DFT results

Formula, Symmetry, System, Functional, Remark, Formation energy [eV per atom]
tetragonal Cr1 Mn6 Mo3 V2, "I4mm, #107", -, DFT (r2SCAN), "doubtful: a missing or small moment may come from starting with too little spin, or none", 0.20
In3GaSe4, Pm, "sheet, 1 layer", rev-vdW-DF2, -, -0.44
tetragonal Al2 Co3 Ti1, "P4/mmm, #123", -, TM, doubtful: it includes the strain energy of another functional's geometry, -0.55
monoclinic Al2 Ca3 Ga4, "C2/m, #12", -, DFT (LDA), doubtful: it includes the strain energy of another functional's geometry, -0.48
Sr5NbV3O15, P3m1, -, DFT (r2SCAN), -, -3.09
orthorhombic Au1 La1 S1 Sr1 Te2, "Cmcm, #63", -, DFT-PBEsol, -, -1.38
La4RuZn2, C2/m, -, PET-OMAD-S (machine-learned potential), -, -0.35
monoclinic Ta2 Te3, "P2₁/m, #11", "two-dimensional crystal, number of layers: 1", HSE06+D3(BJ), doubtful: it includes the strain energy of another functional's geometry, -0.16
monoclinic Mo1 Te4 Zr1, "Cm, #8", "two-dimensional crystal, number of layers: 1", hybrid DFT (HSE06), doubtful: it includes the strain energy of another functional's geometry, -0.54
Mn4NiAuN2, P-6m2, -, hybrid DFT (HSE06), doubtful: it includes the strain energy of another functional's geometry, 0.12
InGaSTe, P-3m1, "sheet, 1 layer", MACE-MPA-0+D3(BJ) (machine-learned potential), -, -0.33
rhombohedral Al2 B5 N7, "R3m, #160", -, r2SCAN+D4, -, -1.13
tetragonal In1 Mg1 Pt2, "I4/mmm, #139", -, OFR2, doubtful: it includes the strain energy of another functional's geometry, -0.70
tetragonal ordered Mg₀.₂₅Hg₀.₂₅Zn₀.₅Se, "I4̄2m, #121", -, DFT (r2SCAN), -, -0.83
rhombohedral Pt3 Ru2, "R3̄m, #166", -, DFT-PBEsol, -, -0.01
HfVS2Se2, Cm, "sheet, 1 layer", rVV10, -, -1.00
Ca2CdSb2, Cmc21, -, DFT-PBEsol, -, -0.81
monoclinic Cl1 La1 O2 Pb1, "P2₁/m, #11", -, WC, doubtful: it includes the strain energy of another functional's geometry, -2.37
monoclinic ordered Rb₀.₅K₀.₅BiO₂, "C2, #5", -, DFT (r2SCAN), -, -1.47
hexagonal Ca1 Ge2 La1 Pd4, "P6̄m2, #187", -, vdW-DF3-opt1, doubtful: it includes the strain energy of another functional's geometry, -0.74
orthorhombic Ge2 S1 Te2, "Cmc2₁, #36", -, DFT-PBEsol, -, -0.11
triclinic In2 La1 Pd8, "P1̄, #2", -, hybrid DFT (HSE06), doubtful: it includes the strain energy of another functional's geometry, -0.72
TiTa3Nb2Ge3, R3, -, optB88-vdW, doubtful: it includes the strain energy of another functional's geometry, 0.05
rhombohedral Sb2 Sr1 Ti1, "R3̄m, #166", -, WC, doubtful: it includes the strain energy of another functional's geometry, -0.71